According to B2GP-PLYP-D3(BJ)//ωB97X-D3(BJ), the gas-phase dissociative ionization e⁻ + RhCp(NCMe) → RhCp + MeCN⁺ + 2 e⁻ (NCMe: acetonitrile) (remark: not checked against measurements) has a thermodynamic threshold energy at 0 K of 13.98 eV. At the PBEsol on HSE06 geometries level, the N_{O}–Ca_{Zr} complex in monoclinic zirconium oxide (charge +2, spin 1/2, on the O site with 3 Zr at a mean 2.09 Å, about C1 symmetry, nucleus: O with 1 N at 1.33 Å, 2 Zr at 2.22 to 2.49 Å and 1 Ca at 2.30 Å, 1.33 Å from the atom with the most spin) shows an a_iso(¹⁷O) of -7.84 MHz, an anisotropic part b of the ¹⁷O hyperfine interaction (A∥ = a_iso + 2b) of -32.0 MHz, an electric quadrupole interaction constant eQV_zz/h of O-17 of -10.9 MHz and a ∫(ρ↑ − ρ↓) dV over the atom's Voronoi cell of 0.186 electrons. According to DFT-r2SCAN, HfO₂ (polar orthorhombic Pca2₁) doped with Er on 6.25% of the cation sublattice and charge-balanced by vacancies on 1.56% of O sites ((001) film, -2% biaxial strain, Hf₃₀Er₂O₆₃ SQS cell, homogeneous polarization switching via the tetragonal phase) (remark: not checked against measurements) has a polarization reversal barrier of 63.3 meV per formula unit, a ΔE between final and initial polarization states, E_final − E_initial, with dopants kept on their original sites of 18.1 meV per formula unit and a P_s = ΔP/2 along the c axis of 53.4 μC/cm2. According to B2GP-PLYP-D3(BJ)//ωB97X-D3(BJ), the gas-phase dissociative electron attachment e⁻ + WF5(NiPr2) → WF5 + NiPr2⁻ (remark: not checked against measurements) has a thermodynamic threshold energy at 0 K of 2.60 eV. According to optB88-vdW//rev-vdW-DF2, NH3 adsorbed on Rh(211) precovered with 1.7 hfac per nm² (1.78 nm² cell, hfac: hexafluoroacetylacetonate) (remark: the same calculation in rev-vdW-DF2 missed its lab check on clean surfaces; the layer has a lower arrangement that the search missed; the search may have missed a lower arrangement of the layer) has a ΔE_ads (negative for stable adsorption) of -1.69 eV. According to HSE06 on r2SCAN geometries, an O atom (bonded to 2 In and 1 Ga; 3.62 Å from the defect) at an O vacancy holding one H (charge -1; as H on metal; the missing O was bonded to 2 In and 2 Zn; nearest metals In at 1.7 Å, In at 2.1 Å, Zn at 2.3 Å, Zn at 2.3 Å and In at 3.2 Å) in amorphous 4:2:3 indium-gallium-zinc oxide (remark: such values missed their lab check; a learned potential made the glass; metals trap two of the electrons, and in HSE06 such forms are almost never as stable as charge +1) has an electric quadrupole coupling constant C_Q of the O-17 nucleus of -3.74 MHz. At the HSE06 on r2SCAN geometries level, a Zn atom (bonded to 4 O; to 5 O without the defect; 2.51 Å from the defect) at interstitial H (charge -1; as H on metal; nearest metals In at 1.9 Å, In at 2.0 Å, Zn at 2.5 Å, In at 3.0 Å and In at 3.6 Å) in amorphous 10:1:1 indium-gallium-zinc oxide (remark: such values missed their lab check; a learned potential made the glass; usually not the lowest form at this charge) shows a nuclear quadrupole coupling constant C_Q of ⁶⁷Zn of -23.8 MHz. According to LAK with a full core hole on r2SCAN geometries, an O atom (neighbours Ga at 1.83 Å (which has 4 O), Ga at 1.85 Å (4 O), Zn at 2.05 Å (4 O)) in amorphous Ga-Zn oxide (Ga:Zn = 1:1) (defect-free, quenched sample 3, 1 eV broadening, energy scale calibrated to ZnO's measured peak) (remark: not checked against measurements; a learned potential made the glass) has a maximum cross section σ_max of the sole O K-edge absorption peak of 1.09 Mb. According to r2SCAN+rVV10, a free-standing (100) film of 6 cation layers cut from polar orthorhombic (Pca21) ZrO2 (polar axis c, 1×2 cell, bare, doped with 1 La for Zr and 1 F for O per 51 Å² cell, dopants in the second cation layer) (remark: not checked against measurements) has a La substitution energy, hexagonal La₂O₃ and HF consumed and monoclinic ZrO₂ and H₂O produced of -0.765 eV per La and an E_vac offset change vs. undoped film (dopant-side face − far face) of 0.55 eV. According to LAK on r2SCAN geometries, an In atom (bonded to 6 O; to 5 O without the defect; 3.94 Å from the defect) at interstitial H (charge -1; as a hydroxyl; nearest metals In at 2.6 Å, In at 2.7 Å, In at 3.2 Å, In at 3.2 Å and In at 3.4 Å) in amorphous In-Zn oxide (In:Zn = 1:1) (remark: such values missed their lab check, which had only other elements; a learned potential made the glass; it may ionize in a larger cell; metals trap two of the electrons, and in HSE06 such forms are almost never as stable as charge +1) has a quadrupole coupling constant C_Q of ¹¹⁵In of 116 MHz. According to DFT-r2SCAN, an O atom (bonded to 3 Ga; 3.06 Å from the defect) at an O vacancy (charge 0; the missing O was bonded to 2 In and 2 Ga; nearest metals Ga at 1.6 Å, In at 2.0 Å, In at 2.2 Å, Ga at 2.2 Å and Zn at 3.5 Å) in amorphous 2:3:1 indium-gallium-zinc oxide (remark: not checked against measurements; a learned potential made the glass; with the core hole its sign may differ) has an O 1s binding energy shift in the initial-state approximation, relative to the O mean in the pristine film of 0.62 eV and an initial-state ΔBE(O 1s) vs. the same atom without the defect of -0.16 eV. At the DFT-r2SCAN level, F at the coincidence interface of Ru(0001) with TiN(001) (one solute atom per 1.01 nm², matched at 16:11 surface cells, rotated by 4.3°, TiN strained by 3.1% and -0.2%) (remark: this method missed its lab check; an idealized interface, with no sites tried inside the TiN) shows a Rice-Wang embrittlement energy per solute atom, signed negative for embrittlers and positive for cohesion enhancers, solute ending up on the Ru fracture surface of -1.42 eV and a ΔW_sep (solute on the Ru fracture surface) of -0.22 J/m2.